With r²SCAN+rVV10, we obtain for Si adatom on a freestanding 2H-WS2 monolayer (remark: not checked against measurements) a formation energy when neutral (from diamond-structure Si) of 3.49 eV.